Calculated properties

According to GGA-PBEsol, MgAl2O4 in Fd-3m (spinel structure, in tension along [110], other stresses relaxed) (remark: past the first instability in r2SCAN) has a true axial stress σt under 32.5% tensile strain of 30.5 GPa, a true axial stress σt under 35% tensile strain of 30.4 GPa, a true axial stress σt under 37.5% tensile strain of 30.1 GPa, a true axial stress σt under 40% tensile strain of 29.9 GPa and a true axial stress σt under 42.5% tensile strain of 29.4 GPa. At the r2SCAN ΔSCF on r2SCAN+rVV10 geometries level, a C atom (in C5H7O2; bonded to 3 H and C; one of 2 alike) of reacted acetylacetone (enol) (split into C5H7O2 (on N and Si) and H (on N)) on bare β-Si3N4(0001) (coverage 0.67 per nm²) (remark: not checked against measurements; the surface is metastable, as it has a lower form; other products may be lower) shows a core-level shift of C 1s with respect to the C bonded to 3 H and C in gaseous acetylacetone, averaged over 2 such atoms of -0.96 eV, an initial-state part of the C 1s shift (relative to C bonded to 3 H and C in gaseous Hacac, a mean over 2 such atoms) of 0.23 eV and a final-state (screening) part of the C 1s shift (relative to C bonded to 3 H and C in gaseous Hacac, a mean over 2 such atoms) of -1.19 eV. At the binary-encounter-Bethe (BEB) theory on G0W0 levels//ωB97X-D3(BJ) level, gaseous AgMe (name: methylsilver) (remark: not checked against measurements) shows a maximum total electron-impact ionization cross section of 9.69 Å² and an electron energy E_max at peak ionization cross section of 76 eV. According to HSE, La on Zr's site next to a vacancy of O in HfZrO4 in Pc (on the O site with 1 Hf + 2 Zr neighbours at a mean 2.11 Å, net spin 0 μB at charge -1 and 1 μB at charge -2) (remark: one charge is never the lowest (negative U); the host also self-traps holes; such values missed their lab check) has a free-to-bound emission linewidth at 0 K (hole capture in charge state -2) of 0.49 eV. At the PBEsol + harmonic transition-state theory on rescaled r2SCAN geometries and vibrations level, an extra O atom in amorphous W4N (mean over cells, no tunneling) (remark: not checked against measurements; a site's energy may be too low, if the glass itself settled; a most stable site has a host atom moved to another place, and a lower one may have been missed; the glass itself settled at a site, which makes this unsure; a cell of the glass isn't fully settled; the settled glass's own saddles weren't calculated, which makes the barrier unsure; the search's rougher settings may have chosen the wrong site or path; for H in metallic glasses such barriers are mostly above the measured ones; a learned potential made the glass; may be off by several orders of magnitude) shows a decadic logarithm of the 25 °C diffusion constant in m²/s of -43.5, a decadic logarithm of the 100 °C diffusion constant in m²/s of -36.1 and a decadic logarithm of the 400 °C diffusion constant in m²/s of -22.9. At the r2SCAN with semicore states level, the 12 Zn atoms in amorphous phase of In-Ga-Zn-O with 3:2:1 cation stoichiometry (quenched sample no. 5, free of defects) (remark: such values missed their lab check; a learned potential made the glass) shows a site-averaged absolute value of C_Q for ⁶⁷Zn (all Zn sites) of 20.9 MHz, a site-averaged magnitude of the ⁶⁷Zn NMR quadrupolar coupling C_Q (6 sites with 4 O in the first coordination shell) of 23.2 MHz and a site-averaged magnitude of the ⁶⁷Zn NMR quadrupolar coupling C_Q (5 sites with 5 O in the first coordination shell) of 18.2 MHz. At the r2SCAN on HSE06 geometries level, a vacancy paired with gallium on a lattice site in Ge (at the measured lattice, charge -2, spin 1/2, about Cs symmetry, nucleus: Ge with 4 Ge at 2.45 to 2.47 Å, 4.3 Å from the atom with the most spin, mean of 2 alike) (remark: probably depends on the cell's size; sensitive to the k-mesh; the isotropic part lacks core polarization) shows an isotropic ⁷³Ge hyperfine constant of -7.67 MHz and a ⁷³Ge anisotropic hf coupling A_aniso (A∥ = A_iso + 2A_aniso) of -2.07 MHz. At the r²SCAN level, Ni on In's site in zinc-blende InP in F-43m (charge -1, 2 unpaired electrons) shows a Ni displacement from the ideal lattice site of 0.09 angstrom. According to r2SCAN with half a core hole, an O atom (neighbours Ga at 1.82 Å (which has 4 O), Ga at 1.85 Å (4 O), Zn at 2.22 Å (5 O)) in amorphous phase of In-Ga-Zn-O with 1:4:1 cation stoichiometry (defect-free quenched configuration #5, spectral broadening 1 eV, measured ZnO peak used as the energy calibration standard) (remark: not checked against measurements; a learned potential made the glass) has an O K-edge XANES peak height (absolute cross section, peak 1 of 2) of 1.56 Mb and a σ_abs at O K-edge peak 2 of 2 of 0.72 Mb. According to PBEsol on HSE06 geometries, a lithium interstitial paired with lithium incorporated on the gallium sublattice in beta-Ga2O3 (charge 0, spin 1/2, on the Ga site with 4 O at a mean 1.84 Å, about C1 symmetry, nucleus: Ga with 4 O at 1.81 to 1.88 Å, 1.88 Å from the atom with the most spin) (remark: a lower, rearranged state exists; the isotropic part lacks core polarization) has a Fermi contact term for ⁶⁹Ga of -65.7 MHz and a dipolar hyperfine coupling T(⁶⁹Ga) (A∥ = A_iso + 2T) of 1.25 MHz. According to TASK on r2SCAN+rVV10 geometries, a shorted capacitor of polar (Pca21) Hf0.5Zr0.5O2 (001) on Ti-ended TiN(111) and under Al(111) (8 cation planes thick, ordered alloy, rock-salt TiN and fcc Al strained to fit the film, abrupt single-domain model, polarization counted from cubic fluorite, polarized away from the top interface) (remark: not checked against measurements; the top electrode is strained by up to 6.9%; an electrode reconstructed; the film became distorted at an interface) has an out-of-plane electric field in the film (negative when opposite to the polarization) of -5.8 MV/cm. According to r²SCAN, a Zn atom (bonded to 3 O; to 4 O without the defect; 2.65 Å from the defect) at an O vacancy holding two H (charge 0; as two H on metals; the missing O was bonded to 2 In and 1 Zn; nearest metals Zn at 2.0 Å, In at 2.1 Å, Zn at 2.9 Å, In at 3.1 Å and Zn at 3.4 Å) in amorphous phase of In-Ga-Zn-O with 2:1:2 cation stoichiometry (remark: such values missed their lab check; a learned potential made the glass; includes a lasting rearrangement of the glass) has a nuclear quadrupole coupling constant C_Q of ⁶⁷Zn of 46.3 MHz and an electric field gradient asymmetry parameter of 0.77. At the r²SCAN level, Cr migration by the vacancy mechanism in V2AlC in P63/mmc (on Al's site, paired with a vacancy of Al) (remark: this method missed its lab check; diffusion in real samples may be far faster) shows an equilibrium-vacancy diffusion activation energy with μ_Al set to bulk Al of 4.03 eV. At the r2SCAN+rVV10//rev-vdW-DF2 level, SiHI2 adsorbed on the silicon-terminated (112) face of tetragonal WSi2 already covered with 6.4 bromine atoms per square nanometer (surface cell area 1.24 nm²) (remark: the same calculation in rev-vdW-DF2 missed its lab check on clean surfaces; the surface itself rearranges; the layer rearranges into a higher form than its reference, and a lower one may exist; an adsorbed state may be short-lived; the layer has a lower arrangement that the search missed) shows an E_ads − E_ads(clean surface), positive if weaker of 1.25 eV. According to HSE, a single O vacancy near where Al2O3 meets the In-terminated (001) face of InP (4.6 Å into the amorphous Al2O3 from interface 1, the upper cation-terminated (001) face of InP against Al2O3, at a site bonded to 3 Al) (remark: one site in one model; one charge is only metastable; a charge may be bound only by the small cell; a lower structure may be missing; this method missed its lab check) has a Fermi level above the amorphous Al2O3 VBM at which charge states +2 and 0 have equal formation energy of 4.18 eV and an Ec − E(+2/0), amorphous Al2O3 of 1.26 eV. At the PBEsol on r2SCAN+rVV10 geometries level, a shorted capacitor of tetragonal (P4mm) PbTiO3 (001) on SrO-ended SrRuO3(001) and under Al(001) (17 cation planes thick, ending in TiO2, cubic perovskite SrRuO3 and fcc Al strained to fit the film, abrupt single-domain model, polarized away from the top interface) (remark: not checked against measurements; an electrode reconstructed; carriers spilled into the film in r2SCAN+rVV10, so barriers and fields reflect a pinned band edge, not the interface) shows an out-of-plane electric field in the film (negative when opposite to the polarization) of -0.2 MV/cm. According to HSE06 on r2SCAN geometries, an O atom (bonded to 1 In, 1 Ga and 1 Zn; to 2 In, 1 Ga and 1 Zn without the defect; 1.90 Å from the defect) at an O vacancy (charge +2; the missing O was bonded to 2 In, 1 Ga and 1 Zn; nearest metals In at 2.0 Å, Zn at 2.0 Å, In at 2.4 Å, Ga at 2.6 Å and Ga at 3.6 Å) in amorphous phase of In-Ga-Zn-O with 2:3:1 cation stoichiometry (remark: such values missed their lab check; a learned potential made the glass) has a NQCC C_Q for ¹⁷O of 4.08 MHz. At the DD-r2SCAN level, nitrogen incorporated on the oxygen sublattice paired with nitrogen incorporated on the oxygen sublattice in θ-Al2O3 in C2/m (minimum-energy configuration at every charge state) (remark: not checked against measurements) shows a defect relaxation volume for q = 0 of 3.8 Å³, a strain derivative of the formation energy in charge state 0 under tensile biaxial strain in the (001) plane of -252 meV/% and a slope of defect formation energy vs. axial tensile strain, uniaxial stress in the [100] direction, q = 0 of -128 meV/%. According to HSE, missing O atom with S added, near the boundary of amorphous SiO2 on amorphous InGaZnO4 (within non-crystalline InGaZnO4, 6.4 Å from interface no. 1) (remark: one site in one model; a metastable level; the glass itself may hold the carrier; this method missed its lab check) has a Fermi level above the amorphous InGaZnO4 VBM at which charge states +1 and 0 have equal formation energy of 0.84 eV. According to r2SCAN+rVV10, layered hexagonal GaN alloyed with Li and P (12.5% and 12.5% of the cation sublattice, respectively), flat layers imposed (unstressed, disorder represented by a single Ga36Li6P6N48 quasirandom cell) has a CN_eff(Ga) of 3.6, a mean bond length of gallium atoms of 1.937 angstrom, a CN_eff(P) of 3.7, a mean bond length of phosphorus atoms of 1.686 angstrom, a CN_eff(Li) of 3.9 and a mean bond length of lithium atoms of 2.031 angstrom. According to rev-vdW-DF2, loss of one H from BH2OC(CH3)(CHC(CH3)(O))* to form BHOC(CH3)(CHC(CH3)(O))* and H* on rhodium (100) has a B–H distance in the transition state, breaking bond of 1.64 angstrom, a TS imaginary mode frequency with a frozen slab (absolute value) of 219 cm-1, a q_Bader(ads) at the TS of -0.57 e and a ΔZPE‡ (forward) of -0.14 eV. At the RPBE//rev-vdW-DF2 level, the elementary step HN(CH3)2* → N(CH3)2* + H* at the Si/Ti-terminated (0001) surface of Ti5Si3 (remark: the program warned about an electronic state) shows an energy barrier for the surface reaction from the adsorbed initial state of 0.84 eV and a transition-state energy relative to the gas-phase reactant of 0.16 eV. According to GGA-PBEsol, the band of the antisymmetric Hf-Cl stretch of Cl bonded to Hf (mixed with the torsion of OH bonded to Si; one mode per cell) at the reacting site before the step O-HfCl3* + H → O-HfCl2* + HCl (earlier: HfCl4 binds at O-H and loses Cl as HCl) on α-cristobalite SiO2(101) with 4.9 single silanols per nm² (1.6 nm² cell) has a ⟨d⟩ of the stretching bonds of 2.368 angstrom. According to PBEsol ΔSCF on r2SCAN+rVV10 geometries, an O atom (in C3CoNO4; bonded to C; O-C 1.17 Å) of reacted Co(CO)3(NO) (split into C2CoNO3 (on Ir) and CO (on Ir and O)) on Ir(111), with a quarter layer of O in fcc hollows (2×2) (coverage 0.98 per nm²) (remark: its lab check passed, but had no case like this; other products may be lower) has an O 1s BE (vs. EF, one-point calibration to experiment) of 531.10 eV.